According to transition-state theory on optB88-vdW//r2SCAN+rVV10 (no better than guessing on published processes), the initial uptake of TaCl5 after the inhibitor aniline (100 Pa; a layer with a one-molecule gap in each cell wherever it stays) on bare Mo(110) surface relative to amorphous SiO2 with 4.1 OH nm⁻² (precursor partial pressure 10 Pa) (remark: r2SCAN+rVV10 missed its lab check on sticking probabilities; first steps on ideal surfaces, not a film's selectivity; one patch of a glass that a learned potential made; the slab has a lower form; this approach missed its lab check on selectivity; uptake on Mo(110) may be too high) has a log10 of the uptake rate on Mo(110) over that on SiO2 (250 °C) of 0.0, a log10 of the uptake rate on Mo(110) over that on SiO2 (400 °C) of 0.1 and a log10 of the uptake rate on Mo(110) over that on SiO2 (550 °C) of 0.2.